Calculated properties

crystal, symmetry, theory, formation energy [eV per atom]
rhombohedral IrLaRb3O6, "R-3c, No. 167", DFT (r2SCAN), -1.85
rhombohedral HfCl2 (hafnium dichloride), "R3m, No. 160", r2SCAN+rVV10, -1.87
trigonal ReNiAsO7, "P-3, No. 147", r2SCAN+U+rVV10, -1.55
orthorhombic PtBi2O4, "Cmce, No. 64", r2SCAN+D4, -0.84
Sm(HCO2)3, R3m, r2SCAN+rVV10, -1.58
trigonal W2Tl6TeO18, "P321, No. 150", r2SCAN+rVV10, -1.32
Zr2TiPb2C2, P-3m1, DFT (r2SCAN), -0.63
CaIrGe3, I4mm, DFT (r2SCAN), -0.54
trigonal Ga4Bi3S4, "P312, No. 149", rev-vdW-DF2, -0.44
monoclinic CuLu2LiSe4, "P21/c, No. 14", DFT (r2SCAN), -1.60
monoclinic Na15AgC8N16, "Cm, No. 8", DFT (r2SCAN), -0.51
cubic V26Hf, "Im-3m, No. 229", DFT (r2SCAN), 0.00